DFT results

Formula & System & Theory & Remark & log10 of the equilibrium fractional coverage by the intact molecule at 250 °C, ignoring reactions \\
\hline
bare W(110) surface & Mo(CO)6 adsorbed on a full inhibitor layer of trimethoxy(propyl)silane (bound by Si(nPr)(OMe)3 → SiC5H13O2* + CH2O* + ½ H2; 2.0 per nm²), supercell area 1.48 nm², p$_{gas}$ = 10 Pa & transition-state theory on rev-vdW-DF2//r2SCAN+rVV10 & not checked against measurements; with estimated vibrations & -8.0 \\